DFT results

| compound | symmetry | case | method | remark | result |
|---|---|---|---|---|---|
| Ba2O6PdY | Fm-3m, #225 | - | vdW-DF-cx | doubtful: the average over energy may be far from the value at the Fermi level itself, and can even change the other way | density of states within about 0.4 eV of the Fermi energy 0.794 states/eV per atom |
| L12 PtNi3 | Pm-3m | W substituting for Pt, 1 in 8 | r2SCAN+rVV10 | - | density of states within about 0.4 eV of the Fermi energy 1.153 states/eV per atom; electron spin polarization in an energy window around EF -57.97 %; total spin magnetic moment of the cell 17.4 μ_B; largest atomic spin magnetic moment 0.812 μ_B |
| η2-AlCu | C2/m, #12 | V_Cu (q = 0) center (site 2 of 3), supercell of 30 atoms | PBEsol | - | density of states within about 0.4 eV of the Fermi energy 0.211 states/eV per atom |
| cubic CTi2 | - | Ba_Ti center, x_Ba = 12.5% | r2SCAN | - | density of states within about 0.4 eV of the Fermi energy 0.633 states/eV per atom |
| BaGa2In6 | P4/mmm, #123 | - | MS-B86bl | doubtful | density of states within about 0.4 eV of the Fermi energy 0.453 states/eV per atom |
| BaScO3 | Pm-3m | - | SG4 | - | density of states within about 0.4 eV of the Fermi energy 0.995 states/eV per atom |
| IrSrTi | P4/nmm, #129 | - | LDA | - | density of states within about 0.4 eV of the Fermi energy 0.915 states/eV per atom |
| AlIrMn2 | F-43m, #216 | V_Mn (q = 0) center (next to 4 Ir and 4 Mn), supercell of 32 atoms | r2SCAN+rVV10 | - | density of states within about 0.4 eV of the Fermi energy 0.330 states/eV per atom; electron spin polarization in an energy window around EF 22.71 %; total spin magnetic moment of the cell 57.43 μ_B; largest atomic spin magnetic moment 3.926 μ_B |
| NbSc2Si2 | P4/mbm, #127 | - | HISS | - | density of states within about 0.4 eV of the Fermi energy 0.490 states/eV per atom |
| Mo3S2Se6Ti | Cm, #8 | Cl_S center (next to 1 Mo and 2 Ti), 1 of 4 replaced | r2SCAN+D3(BJ) | - | density of states within about 0.4 eV of the Fermi energy 0.250 states/eV per atom |
| TiNb2Mo2Co | I4/mmm | - | HISS | - | density of states within about 0.4 eV of the Fermi energy 0.588 states/eV per atom |
| B2 MnNi | Pm-3m, #221 | In_Ni center, 1 of 16 replaced | PBEsol | - | density of states within about 0.4 eV of the Fermi energy 0.810 states/eV per atom; electron spin polarization in an energy window around EF -44.95 %; largest atomic spin magnetic moment 3.435 μ_B |